## Y4Hf3Zr3O18 [No. 8], under an applied pressure of 7.5 GPa
r²SCAN results
remark: doubtful
hole effective mass m_h* harmonically averaged over directions: 1.297 m0